Simulation summary

YSnF<sub>7</sub>(100) surface (No. 4) (F termination above F and F) was studied in DFT-r2SCAN, where its position of filled surface states above the valence band edge equals 1.09 eV and its isotropic surface stress f (tensile positive) equals 1.5 N/m.